Relaxed structures from a DFT study of the gas-phase oxidative addition RhCl3 + N2H4 → Rh(NH2)2Cl3

They can include metastable forms and fragments. Learned potentials proposed many of the starting structures.

A free molecule (3 Cl, 4 H, 2 N and 1 Rh atoms, singlet), relaxed in ωB97X-D3(BJ):
10
pbc="F F F"
Rh 0.434 0.165 -0.082
Cl 0.546 0.683 2.168
Cl 0.129 -0.423 -2.297
Cl 2.453 0.937 -0.463
N 0.212 -1.552 0.365
H 0.112 -1.797 1.344
H -0.047 -2.217 -0.355
N -0.973 1.26 -0.221
H -1.353 1.681 0.619
H -1.513 1.261 -1.08

The reactants' complex (3 Cl, 4 H, 2 N and 1 Rh atoms, singlet), relaxed in ωB97X-D3(BJ):
10
pbc="F F F"
Rh 1.323 0.087 -0.144
Cl 1.477 0.399 2.113
Cl 1.068 -0.691 -2.275
Cl 1.557 2.213 -0.694
N -0.599 0.268 -0.012
H -0.964 0.571 -0.916
H -0.814 0.974 0.693
N -1.227 -0.95 0.352
H -0.832 -1.236 1.245
H -0.989 -1.636 -0.362
